When the (001) face of CaFNSr (space group #59) is calculated with DD-RSH-CAM, as a correction to r2SCAN, the DD-RSH-CAM ionization energy (IE) of the lowest-energy facet is 2.27 eV and the depth of the DD-RSH-CAM conduction band minimum below the vacuum level is -1.22 eV.
When the (001) face of CsKLi₄SSe₂ (space group #129) is calculated with DD-RSH-CAM, as a correction to r2SCAN, the DD-RSH-CAM ionization energy (IE) of the lowest-energy facet is 2.61 eV and the depth of the DD-RSH-CAM conduction band minimum below the vacuum level is -1.84 eV.